Calculated properties

[transition-state theory on r2SCAN+rVV10] amorphous SiBCN with 8 at.% H (Si₂₈B₂₄N₅₄C₈H₁₀ model), reaction Si-C + H2O → Si-OH + H-C of one molecule with one Si-C bond, for one representative 1.9 Å Si–C bond, attacked Si coordinated by 2 N and 2 C, leaving C by 2 B and 2 Si, at 95°, 115° and 130° to the breaking bond (remark: not checked against measurements; the glass is a bond-switching model; other bonds change too; this glass's gap and easiest reactions may be those of defects; may be several orders of magnitude too high; the attacked bond doesn't fully break; no tunnelling or back reaction): log10 of the rate constant in s⁻¹ (once the molecule is beside the bond, 25 °C) = -28.5, log10 of the rate per bond in s⁻¹ (in equilibrium with the gas at 1 bar, 25 °C) = -32.9
[r2SCAN+rVV10] a-SiO₂ (4.1 OH/nm²), reaction O-H* + Ru(EtCp)2 → O-Ru(EtCp)* + EtCpH (Ru(EtCp)2 = bis(ethylcyclopentadienyl)ruthenium) at a full inhibitor layer of trimethoxy(propyl)silane (bound by Si(nPr)(OMe)3 + H* → SiC5H13O2* + CH4O; 2.8 per nm²), less one molecule per cell,, 1.45 nm² periodic slab model (remark: one patch of a glass that a learned potential made; the slab has a lower form): reacting H-C distance at the transition state = 1.34 Å, reacting Ru-O distance at the transition state = 2.16 Å, reacting O-H distance at the transition state = 1.25 Å, reacting Ru-C distance at the transition state (shortest of 5) = 2.21 Å, reacting Ru-C distance at the transition state (longest of 5) = 3.01 Å
[RPBE] Al (Fm-3m), Zr migration by the vacancy mechanism, path: the lowest for long-range travel, on Al's site, paired with a vacancy of Al (remark: the same calculation in PBEsol missed its lab check): migration volume (positive if pressure raises the barrier) = -0.8 Å³, slope of the migration barrier with tensile biaxial strain in the (111) plane (minimum over orientations) = -7 meV/%, slope of the migration barrier with tensile biaxial strain in the (111) plane (maximum over orientations) = 15 meV/%, slope of the migration barrier with tensile strain under uniaxial stress along [100] (minimum over orientations) = -83 meV/%, slope of the migration barrier with tensile strain under uniaxial stress along [100] (maximum over orientations) = 43 meV/%
[transition-state theory on PBE0-D3(BJ)] gas-phase reaction GeH3Cl → GeH2 + HCl (remark: not checked against measurements; the saddle lies below the separated products): log10 of the high-pressure rate constant in s⁻¹ (200 °C) = -9.8, log10 of the high-pressure rate constant in s⁻¹ (300 °C) = -5.6, log10 of the high-pressure rate constant in s⁻¹ (400 °C) = -2.6
[RPBE on rescaled r2SCAN geometries] tantalum nitride (TaN) (P6̄m2), freestanding nanowire (growth direction [101̄0], diameter 0.57 nm), wire stoichiometry Ta₆N₆, 12 atoms in the 1D unit cell (remark: run without spin, though it may be magnetic): density of states at the Fermi level (broadened, with the Fermi level inside its gap) = 0.0353 states/(eV atom)
[r2SCAN on HSE06 geometries] alpha-alumina, copper interstitial defect, charge +2, spin 1/2, about Ci symmetry, nucleus: O with 4 Al at 1.91 to 2.07 Å and 1 Cu at 1.93 Å, 1.93 Å from the atom with the most spin, mean of 4 alike (remark: in a test radical the isotropic part was over 25% off the all-electron value): isotropic ¹⁷O hyperfine coupling a = -35.3 MHz, axial ¹⁷O hyperfine coupling b (A∥ = a + 2b) = -16.5 MHz
[r²SCAN] a-In–Ga–Zn–O with cation ratio In:Ga:Zn = 1:3:6, O atom (of a hydroxyl; neighbours Zn at 1.94 Å (which has 4 O), Zn at 2.07 Å (3 O), Ga at 2.34 Å (5 O); H at 0.979 Å; 0.98 Å from the defect) at interstitial H (charge -1; as a hydroxyl; nearest metals Zn at 2.4 Å, Zn at 2.5 Å, Ga at 2.8 Å, Ga at 2.9 Å and Zn at 2.9 Å) (remark: such values missed their lab check; a learned potential made the glass; it may ionize in a larger cell; metals trap two of the electrons, and in HSE06 such forms are almost never as stable as charge +1): quadrupole coupling C_Q of ¹⁷O = -5.16 MHz, field-gradient asymmetry η = 0.51
[r2SCAN+rVV10] Lu-doped wurtzite AlN with Lu on 33.3% of cation sites, (0001) film, -2% biaxial strain, Al₃₂Lu₁₆N₄₈ SQS cell, homogeneous polarization switching via the h-BN-like structure (remark: not checked against measurements): switching barrier = 457.9 meV per formula unit, energy of the reversed state relative to the start, with the dopants left in place = 2.8 meV per formula unit, spontaneous polarization (half the charge switched along c) = 120.8 μC/cm²
[harmonic transition-state theory on rev-vdW-DF2] reaction Ru(chd)(CO)3* → Ru(chd)(CO)2* + CO* on Ru(0001) precovered with 7.5 O per nm², 1.59 nm² cell, chd: 1,3-cyclohexadiene (remark: this method missed its lab check on clean surfaces' barriers; may be too fast, as any rise to the separated fragments isn't counted): log10 of the forward rate constant in s⁻¹ (200 °C) = 8.6, log10 of the forward rate constant in s⁻¹ (300 °C) = 9.4, log10 of the forward rate constant in s⁻¹ (400 °C) = 9.9, log10 of the reaction probability per collision from the gas (300 °C, if the layer doesn't block it) = 0.0
[optB88-vdW//rev-vdW-DF2] SiH₂F adsorbed at the Ni-terminated (100) face of δ-Ni₂Si, with axes b < a < c (remark: the same calculation in rev-vdW-DF2 missed its lab check): formation energy (against HF(g), SiH4(g) and H2(g)) = -2.82 eV
[LC-ωPBE-D3(BJ)/SMD//B3LYP-D4] cleavage of the Si–Ge bond by HF in water for the SiHF₂-GeH₃ cluster model of SiGe, associative pathway, 3 additional explicit waters, etchant concentration 1 mol/L (remark: this method missed its lab check; ωB97M-V's barriers for Ge and SiGe are far above those from measured etch rates): Gibbs energy barrier at 25 °C (largest rise from the reactants or any minimum reached first) = 83.2 kJ/mol, log10 of the Eyring rate per bond in s⁻¹ (25 °C, 1 mol/L of etchant) = -1.8
[DD-RSH-CAM] indium gallium zinc oxide (ZnInGaO₄) (R3m), indium-site barium (remark: a lower state may be missing; a further charge may be stable; this method missed its lab check): lowest stable charge = -1 e